Simulation summary

Crystal	Space group	Theory	Result
K₃BiAs₆Se₁₂	P-3	DFT-HSE06	computed smallest direct gap 2.159 eV
SrFe7O12	Im-3	MACE-MPA-0 (machine-learned potential)	lowest optical phonon at the zone centre (negative if imaginary) -95.56 cm⁻¹